Simulation summary

SiC (F-43m), Si on C's site at the C core of the Lomer edge dislocation, Burgers vector 1/2⟨110⟩, line along ⟨110⟩, glide plane (001), core structure: 5/7 ring, one defect per 12.3 Å of line by r2SCAN (remark: the crystal between the cell's cores is strongly sheared) → nearest-neighbour distance of Si in the bulk, charge state 0 2.15 Å, Löwdin atomic charge on Si in the bulk (q = 0) -0.18 e, bulk defect relaxation volume (q = 0) 15.8 Å3
gallium monoarsenide (F$\bar{4}$3m), Si replacing As at a full screw dislocation, Burgers vector 1/2⟨110⟩, line along ⟨110⟩, core structure: glide set, reconstructed with a double period, one defect per 16.0 Å of line by r2SCAN → nearest-neighbour distance of Si in the bulk, charge state -1 2.37 Å, Löwdin atomic charge on Si in the bulk (q = -1) -0.07 e